formula, system, theory, remark, ΔG‡ component at 25 °C from the electronic energy in vacuum [kJ/mol], "solvation contribution to the Gibbs free energy of activation (implicit solvent, 25 °C) [kJ/mol]", zero-point correction to the Gibbs free energy barrier at 25 °C [kJ/mol], "ΔH‡_thermal (25 °C, excl. ZPE) [kJ/mol]", activation entropy term −TΔS‡ at 25 °C [kJ/mol]
the aqueous cleavage of the Si-N bond of Si(NHSiH3)2F-NHSiH3 (a cluster model of silicon nitride) by H2PO4⁻, "3 further explicit waters, etchant at 1 mol/L, associative path", ωB97M-V/SMD//B3LYP-D4, this method missed its lab check; ωB97M-V's Si-N barriers are far below those from measured etch rates, -157.3, 123.5, 11.0, -2.3, 61.7
aqueous-phase W–O bond scission in the WO3 cluster model WO2(OH)-OWO2OH by HO2⁻ without O–O cleavage in the anion, "3 extra explicit H2O, [etchant] = 1 M, incoming ligand coordinates to the metal first", ωB97M-V/SMD//B3LYP-D4, "this method missed its lab check; rough, as its top isn't a saddle; the metal has fewer neighbors than in many solids, so may react far more easily than its film; the metal may hold too few waters; ωB97M-V's barriers on metals are below measured ones; forms with a further bridge, which can be much lower, were left out", 12.7, 14.4, -1.7, -2.6, 3.9
the aqueous cleavage of the P-O bond of PH(O)(OCH2CH3)-OCH2CH3 by acid hydrolysis with H3O⁺, "3 further explicit waters, etchant at 1 mol/L, associative path", ωB97M-V/SMD//B3LYP-D4, "this method missed its lab check; a lower path may exist; probably too high, as the hydronium must stay beside the bond", 22.5, 28.8, 9.9, -0.5, 56.1
the aqueous cleavage of the Ge-O bond of Ge(OH)3-OGe(OH)3 (a cluster model of GeO2) by HF with H3O⁺, "3 further explicit waters, etchant at 1 mol/L, its parts already together, associative path", ωB97M-V/SMD//B3LYP-D4, this method missed its lab check, -129.1, 74.3, 20.7, -7.3, 74.2
aqueous oxidation of the Si-Si bond of SiH3-SiH3 (a cluster model of silicon) by H2O2 with NH3, "microsolvated by 3 additional waters, 1 M etchant with its components preassociated, oxidation via a stepwise route", ωB97M-V/SMD//B3LYP-D4, this method missed its lab check, 47.4, -14.5, 5.1, 0.8, 47.4
the aqueous cleavage of the Si-Si bond of SiH3-SiH3 (a cluster model of silicon) by water (helped by ethylenediamine), "3 further explicit waters, etchant at 1 mol/L, associative path", ωB97M-V/SMD//B3LYP-D4, this method missed its lab check, 43.5, -28.7, 7.3, -1.2, 49.5
the aqueous cleavage of the Zr-O bond of Zr(OH)3-OZr(OH)3 (a cluster model of ZrO2) by OH⁻, "3 further explicit waters, etchant at 1 mol/L, hydrolysis", ωB97M-V/SMD//B3LYP-D4, "this method missed its lab check; the metal has fewer neighbors than in many solids, so may react far more easily than its film; the metal may hold too few waters; ωB97M-V's barriers on metals are below measured ones; forms with a further bridge, which can be much lower, were left out", 16.9, 24.5, 3.1, -4.8, 9.6
aqueous cleavage of the Ge-S bond of Ge(OH)3-SGeH3 (a cluster model of sulfur-passivated germanium) by acid hydrolysis with H3O⁺, "associative attack at 1 molar etchant, with 3 more water molecules included explicitly", ωB97M-V/SMD//B3LYP-D4, "this method missed its lab check; probably too high, as the hydronium must stay beside the bond", -1.6, 39.5, 3.5, -6.1, 68.7
the aqueous cleavage of the Si-O bond of Si(OSiH3)F2-OSiH3 (a cluster model of SiO2) by NH3, "3 further explicit waters, etchant at 1 mol/L, associative path", ωB97M-V/SMD//B3LYP-D4, this method missed its lab check, 48.6, 14.7, -7.8, -7.0, 16.6
the aqueous cleavage of the Si-H bond of SiH2(GeH3)-H (a cluster model of SiGe) by OH⁻, "3 further explicit waters, etchant at 1 mol/L, associative path", ωB97M-V/SMD//B3LYP-D4, this method missed its lab check, -44.4, 54.1, 6.5, -3.0, 54.6
"the aqueous cleavage of the Si-N bond of Si(OH)-NH at a corner of the cage Si4(NH)6, whose other corners bear H (a cluster model of silicon nitride) by acid hydrolysis with H3O⁺", "3 further explicit waters, etchant at 1 mol/L, associative path", ωB97M-V/SMD//B3LYP-D4, this method missed its lab check; ωB97M-V's Si-N barriers are far below those from measured etch rates, 50.0, -33.1, 1.1, -1.0, 2.1
aqueous cleavage of the Si-Si bond of SiH3-SiH3 (a cluster model of silicon) by acid hydrolysis with H3O⁺, "adduct-free direct pathway, 1 M etchant, 3 added explicit waters", ωB97M-V/SMD//B3LYP-D4, "this method missed its lab check; probably too high, as the hydronium must stay beside the bond", 157.1, -34.5, -1.2, -4.2, 55.4
"aqueous cleavage of the Sn-O bond of Sn(OH)3-OIn(OH)2(H2O) (a cluster model of an oxide of In, Ga, Zn or Sn, such as IGZO or ITO) by F⁻", "3 extra explicit H2O, [etchant] = 1 M, incoming ligand coordinates to the metal first", ωB97M-V/SMD//B3LYP-D4, "this method missed its lab check; the metal has fewer neighbors than in many solids, so may react far more easily than its film; the metal may hold too few waters; ωB97M-V's barriers on metals are below measured ones; forms with a further bridge, which can be much lower, were left out", 78.1, -34.4, -2.2, -0.2, -0.3
the aqueous cleavage of the Ga-N bond of Ga(OH)2(H2O)-NHGa(OH)2(H2O) (a cluster model of GaN) by HF with H3O⁺, "3 further explicit waters, etchant at 1 mol/L, its parts already together, a path on which the metal first binds the new group", ωB97M-V/SMD//B3LYP-D4, "this method missed its lab check; the metal has fewer neighbors than in many solids, so may react far more easily than its film; the metal may hold too few waters; ωB97M-V's barriers on metals are below measured ones; forms with a further bridge, which can be much lower, were left out", 108.3, -19.8, -9.3, 0.7, -2.6
water-induced Ge–O bond scission in aqueous Ge(OH)3-OGe(OH)3 (a molecular model of GeO2), "3 additional explicit water molecules, pure water, associative mechanism", ωB97M-V/SMD//B3LYP-D4, this method missed its lab check, -61.1, 37.4, 16.7, -7.5, 63.6
the aqueous cleavage of the Ti-O bond of Ti(OH)3-OTi(OH)3 (a cluster model of TiO2) by F⁻, "3 further explicit waters, etchant at 1 mol/L, a path on which the metal first binds the new group", ωB97M-V/SMD//B3LYP-D4, "this method missed its lab check; the metal has fewer neighbors than in many solids, so may react far more easily than its film; the metal may hold too few waters; ωB97M-V's barriers on metals are below measured ones; forms with a further bridge, which can be much lower, were left out", 32.8, 15.9, -6.2, -1.9, 3.2
aqueous-phase oxidation of SiH2(OH)-SnH3 (a model cluster for SiGeSn) with H2O2 at the Si-Sn bond, "3 additional explicit water molecules, 1 M etchant, stepwise oxidation", ωB97M-V/SMD//B3LYP-D4, this method missed its lab check; a lower path may exist, 11.0, 17.4, 0.9, -2.7, 55.8
aqueous oxidation of the Ge-Ge bond of GeH2(GeH3)-GeH3 (a cluster model of germanium) by peracetic acid with HF, "+3 explicit H2O, [preassociated etchant] = 1 M, one-step oxidation", ωB97M-V/SMD//B3LYP-D4, "this method missed its lab check; B3LYP-D4 and ωB97M-V disagree, so the saddle may be misplaced; probably too high, as this functional overestimates saddles with a long O-O bond; ωB97M-V's barriers for Ge and SiGe are far above those from measured etch rates", 125.4, -16.4, -4.0, 3.6, 46.2
cleavage of the Si–O bond by HCl in water for the Si(OSiH3)2F-OSiH3 cluster model of SiO2, "1 M pre-complexed etchant, +3 explicit H2O, associative route", ωB97M-V/SMD//B3LYP-D4, this method missed its lab check, -24.1, 59.6, 2.1, 5.6, 44.8
aqueous cleavage of the Si-N bond of SiF2-NH in the ring SiF2NH(SiH2NH)2 (a cluster model of silicon nitride) by F⁻, "associative attack at 1 molar etchant, with 3 more water molecules included explicitly", ωB97M-V/SMD//B3LYP-D4, this method missed its lab check; ωB97M-V's Si-N barriers are far below those from measured etch rates, -44.3, 38.2, 13.5, -5.4, 69.8
aqueous-phase Si–O bond-breaking reaction between HF and Si(OH)3-OH, "associative attack at 1 molar etchant, with 3 more water molecules included explicitly", ωB97M-V/SMD//B3LYP-D4, this method missed its lab check, -17.8, 16.2, 13.1, -3.1, 55.6
"HF2⁻-mediated cleavage of the Si–O bond of Si(OH)2-O in cyclic Si(OH)2O(SiH2O)2, a molecular model of strained SiO2, in water", "associative attack at 1 molar etchant, with 3 more water molecules included explicitly", ωB97M-V/SMD//B3LYP-D4, this method missed its lab check, -94.5, 65.0, 11.8, -1.0, 57.1
wet-etch step in which aqueous HF2⁻ breaks the Ga-O bond of the Ga2O3 cluster model Ga(OH)F(H2O)-OGa(OH)2(H2O), "3 extra explicit H2O, [etchant] = 1 M, incoming ligand coordinates to the metal first", ωB97M-V/SMD//B3LYP-D4, "this method missed its lab check; the metal has fewer neighbors than in many solids, so may react far more easily than its film; the metal may hold too few waters; ωB97M-V's barriers on metals are below measured ones; forms with a further bridge, which can be much lower, were left out", -17.2, 52.5, -0.5, -3.7, 6.7
the aqueous cleavage of the Si-O bond of Si(OSiH3)2F-OSiH3 (a cluster model of SiO2) by HF with HCl, "3 further explicit waters, etchant at 1 mol/L, its parts already together, associative path", ωB97M-V/SMD//B3LYP-D4, this method missed its lab check, -36.0, 16.1, 16.6, -3.0, 66.3
H2SO4-facilitated water attack on cluster-modeled SiO2 (Si(OSiH3)2F-OSiH3) with Si-O bond rupture in an aqueous medium, "1 M pre-complexed etchant, +3 explicit H2O, associative route", ωB97M-V/SMD//B3LYP-D4, this method missed its lab check, -18.4, 33.7, -2.8, -2.6, 65.4
Al-O bond-breaking reaction in wet etching of Al silicate (cluster model [Al(OH)3-OSi(OH)3]⁻) by aqueous HCl, "microsolvated by 3 additional H2O, c(preassociated etchant) = 1 mol/L, entering ligand first adds to the metal center", ωB97M-V/SMD//B3LYP-D4, "this method missed its lab check; the metal has fewer neighbors than in many solids, so may react far more easily than its film; the metal may hold too few waters; ωB97M-V's barriers on metals are below measured ones; forms with a further bridge, which can be much lower, were left out", 49.5, 9.1, -9.3, -2.7, 5.6
wet-etch step in which aqueous OH⁻ breaks the Si-Ge bond of the SiGe cluster model Si(GeH3)2(OH)-GeH3, "associative attack at 1 molar etchant, with 3 more water molecules included explicitly", ωB97M-V/SMD//B3LYP-D4, this method missed its lab check; ωB97M-V's barriers for Ge and SiGe are far above those from measured etch rates, 15.5, 34.7, -0.7, -6.3, 15.8
cleavage of the Ge–Si bond by HF in water for the Ge(OH)2F-SiH3 cluster model of SiGe, "associative attack at 1 molar etchant, with 3 more water molecules included explicitly", ωB97M-V/SMD//B3LYP-D4, this method missed its lab check; ωB97M-V's barriers for Ge and SiGe are far above those from measured etch rates, 118.8, 19.7, 0.5, -0.7, 54.0
reaction in water in which HF and H3O⁺ jointly split the Sn–N bond of a Sn(OH)3-NHSn(OH)3 cluster mimicking an oxidized tin nitride surface, "microsolvated by 3 additional H2O, c(preassociated etchant) = 1 mol/L, entering ligand first adds to the metal center", ωB97M-V/SMD//B3LYP-D4, "this method missed its lab check; the metal has fewer neighbors than in many solids, so may react far more easily than its film; the metal may hold too few waters; ωB97M-V's barriers on metals are below measured ones; forms with a further bridge, which can be much lower, were left out", 94.4, -11.4, -2.2, -1.4, 1.9
the aqueous cleavage of the Si-Si bond of Si(SiH3)F2-SiH3 (a cluster model of silicon) by H3PO4, "3 further explicit waters, etchant at 1 mol/L, associative path", ωB97M-V/SMD//B3LYP-D4, this method missed its lab check, -10.1, 46.7, 1.5, -3.1, 61.8
oxidative reaction of the ClO⁻ ion with the Ge–Ge linkage of Ge(GeH3)(OH)2–GeH3 (a molecular model of germanium) in aqueous medium, "3 additional explicit water molecules, 1 M etchant, stepwise oxidation", ωB97M-V/SMD//B3LYP-D4, this method missed its lab check; ωB97M-V's barriers for Ge and SiGe are far above those from measured etch rates, -68.0, 76.3, 13.5, -4.5, 68.1
aqueous-phase Mo–O bond scission in the MoO3 cluster model MoO2(OH)-OMoO2OH by CH3COOH, "3 extra explicit H2O, [etchant] = 1 M, incoming ligand coordinates to the metal first", ωB97M-V/SMD//B3LYP-D4, "this method missed its lab check; rough, as its top isn't a saddle; B3LYP-D4 and ωB97M-V disagree, so the saddle may be misplaced; the metal has fewer neighbors than in many solids, so may react far more easily than its film; the metal may hold too few waters; ωB97M-V's barriers on metals are below measured ones; forms with a further bridge, which can be much lower, were left out", 62.9, 12.5, -5.6, -1.5, -1.0